formula, space group, method, remark, bulk over shear modulus, longitudinal sound speed [km/s], transverse sound speed [km/s], mean sound speed [km/s], Debye temperature [K], minimum lattice thermal conductivity [W/(m K)]
Pd5AuSi, "P4/mmm, tetragonal", DFT (r2SCAN), "metallic, and in good metals electrons carry most of the heat", 3.21, 4.60, 2.16, 2.43, 290, 0.80